At the PBEsol level, ordered Cs0.5K1.5Pb2O3 in R3 shows a relative permittivity εr (electronic contribution, averaged over directions) of 5.045, a long-wavelength refractive index n∞ averaged over polarisation directions of 2.246 and a double refraction (ne − no) of -0.008.
At the PBEsol level, InGa2Al3P6 in P3m1 (remark: doubtful) shows a relative permittivity εr (electronic contribution, averaged over directions) of 9.466, an average lattice thermal conductivity at 300 K of 30.29 W/m·K, a κL perpendicular to c at 300 K of 36.69 W/m·K, a lattice thermal conductivity in the c direction at 300 K of 17.49 W/m·K, a direction-averaged lattice contribution to the thermal conductivity at 300 K with every element isotopically pure of 30.67 W/m·K and a long-wavelength refractive index n∞ averaged over polarisation directions of 3.077.
At the PBEsol level, BaAl2O4 (barium monoaluminate) in Ama2 shows a relative permittivity εr (electronic contribution, averaged over directions) of 3.089 and a long-wavelength refractive index n∞ averaged over polarisation directions of 1.758. Measurements on BaAl2O4 (P63) find a refractive index of 1.683 (at 589 nm).
According to r²SCAN+D3(BJ), ZnTa2O6 in Imm2 has a relative permittivity εr (electronic contribution, averaged over directions) of 5.100 and a long-wavelength refractive index n∞ averaged over polarisation directions of 2.258.
At the PBEsol level, BaGaSb in P3m1 (remark: doubtful) shows a relative permittivity εr (electronic contribution, averaged over directions) of 25.77 and a long-wavelength refractive index n∞ averaged over polarisation directions of 5.077.
According to PBEsol, Al5Sb3Te3 in Pmm2 (remark: doubtful) has a relative permittivity εr (electronic contribution, averaged over directions) of 9.962 and a long-wavelength refractive index n∞ averaged over polarisation directions of 3.156.
According to r²SCAN+D3(BJ), Ag4SSe in P4mm has a relative permittivity εr (electronic contribution, averaged over directions) of 8.498 and a long-wavelength refractive index n∞ averaged over polarisation directions of 2.915.
At the PBEsol level, B2PAs in I-42d (remark: doubtful) shows a relative permittivity εr (electronic contribution, averaged over directions) of 9.704 and a long-wavelength refractive index n∞ averaged over polarisation directions of 3.115.
At the PBEsol level, SrMg2AsBi in P3m1 (keeping the CaMg2AsBi lattice) (remark: doubtful) shows a relative permittivity εr (electronic contribution, averaged over directions) of 11.09 and a long-wavelength refractive index n∞ averaged over polarisation directions of 3.330.
At the r²SCAN+D3(BJ) level, ordered Mg0.2Cd0.8Te in Imm2 shows a relative permittivity εr (electronic contribution, averaged over directions) of 6.861 and a long-wavelength refractive index n∞ averaged over polarisation directions of 2.619.
At the PBEsol level, Zn2SnK2Te4 in C2/m (remark: doubtful) shows a relative permittivity εr (electronic contribution, averaged over directions) of 8.956 and a long-wavelength refractive index n∞ averaged over polarisation directions of 2.993.
According to N12, SrBiO3 in R3 has a relative permittivity εr (electronic contribution, averaged over directions) of 4.827, a long-wavelength refractive index n∞ averaged over polarisation directions of 2.197 and a double refraction (ne − no) of 0.013.
At the PBEsol level, Cs2Ca2AsSb in P4mm shows a relative permittivity εr (electronic contribution, averaged over directions) of 6.377, a long-wavelength refractive index n∞ averaged over polarisation directions of 2.525 and a double refraction (ne − no) of -0.072.
At the PBEsol level, MgSnBr6 in R-3 (-1.5% biaxial strain in the (0001) plane) (remark: doubtful) shows a relative permittivity εr (electronic contribution, averaged over directions) of 5.366 and a long-wavelength refractive index n∞ averaged over polarisation directions of 2.316.
According to EV93, Al2CaB2O7 in R32 (pressure: 2 GPa) has a relative permittivity εr (electronic contribution, averaged over directions) of 2.430, a long-wavelength refractive index n∞ averaged over polarisation directions of 1.559 and a double refraction (ne − no) of -0.077.
At the PBEsol level, ordered MgSbS2Br0.5Cl0.5 in Cm shows a relative permittivity εr (electronic contribution, averaged over directions) of 7.254 and a long-wavelength refractive index n∞ averaged over polarisation directions of 2.693.